PBEsol predicts that CaNiSn<sub>2</sub>Ge (I4mm) has a lowest optical phonon at the zone centre (negative if imaginary) of 83.59 cm⁻¹, a resistivity from phonons at 300 K (in the basal plane) of 22.82 μΩ cm, a resistivity from phonons at 300 K (along c) of 25.45 μΩ cm, an electron-phonon coupling constant λ of 0.326 and an electrons' mean free path at 300 K of 9.509 nm. PBEsol predicts that CeScSi (I4/mmm) (-3% (001) biaxial strain) has a magnetic moment of 0.30 μB per atom. PET-OMAD-S (machine-learned potential) predicts that Mg<sub>3</sub>HgS<sub>2</sub>Se<sub>2</sub> (Pmm2) has an elastic Debye temperature of 214.5 K. PBEsol gives CaGa<sub>2</sub>O<sub>4</sub> (P2<sub>1</sub>/m) (fixed CaAl<sub>2</sub>O<sub>4</sub> cell) a calculated band gap of 3.99 eV.